Calculated properties

Ca1 La1 Pd2 in Pmc2_1 by r2SCAN meta-GGA → average partial charge on calcium by Bader partitioning 1.34 e, average partial charge on lanthanum by Bader partitioning 1.39 e, average partial charge on palladium by Bader partitioning -1.37 e
Fe9 Mo2 Zr1 in R-3m by r2SCAN meta-GGA → magnetic moment per atom 1.74 Bohr magnetons per atom